Simulation summary

DFT (PBEsol) run on tetragonal NiSr2O2Cl2 [I4/mmm], AFM stacking of FM (110) layers finished: net spin moment = 0.00 μB/atom
HISS run on tetragonal Ru4Fe3Si [I4/mmm] finished: net spin moment = 0.00 μB/atom
rev-vdW-DF2 run on trigonal TaMo2VS8 [P3m1] finished: net spin moment = 0.07 μB/atom
WC run on orthorhombic Cu3CaO4 [Cmmm], [010] axis strained by -1.5%, remaining dimensions unchanged finished: net spin moment = 0.00 μB/atom
DFT (PBEsol) run on cubic CuCo4Ti [F-43m], with the lattice vectors of TiCo4Pt (remark: doubtful) finished: net spin moment = 0.73 μB/atom
r2SCAN meta-GGA run on IrCoNi2Al4 [Cm] finished: net spin moment = 0.17 μB/atom
BEEF-vdW run on tetragonal CoIrTi6 [I4/mmm] finished: net spin moment = 0.11 μB/atom
r2SCAN+rVV10 run on tetragonal Cu3AgRh2 [P4/mmm] finished: net spin moment = 0.28 μB/atom